PET-OMAD-S (machine-learned potential) run on Ga₇P₆As (space group R3m, No. 160) finished: average volume per atom = 20.5 Å^3/atom
DFT-PBEsol run on Sn₃Si₄C₅Ge₂ (space group Cm, No. 8), -0.8% biaxial strain parallel to (001) finished: calculated band gap = 0.00 eV
DFT (r2SCAN) run on Pb₅SnS₄Se₂ (space group P1, No. 1) (remark: doubtful: the gap is so narrow that the bands may be inverted) finished: me* = 0.13 mₑ
PET-OMAD-S (machine-learned potential) run on Ag₂Cu₂Al (space group R3m, No. 160), -0.8% biaxial strain parallel to (0001) finished: average volume per atom = 14.3 Å^3/atom
HSE06@PBE run on SiGe (space group R3̄m, No. 166), uniaxial ε_[112̄0] = +3%, ε⊥ = 0 finished: calculated min. direct gap = 0.791 eV
PBE+D3(BJ) run on WMo₃S₇Se (space group P3m1, No. 156), uniaxial [11̄00] strain of -1.5% finished: average lateral strain = 0.272 %
DFT-PBE run on Li₂VTe₂ (space group P4̄m2, No. 115) finished: D_calc = 3.978 g/cm^3, avg. NN distance rNN = 2.765 Å, a-axis lattice constant = 4.520 Å, c-axis length = 6.538 Å, mean bond length between the Te site and its 6 nearest neighbours = 2.776 Å
AM05 run on NaAgSc2Te4 (space group P4/mmm) finished: formation energy = -0.82 eV/atom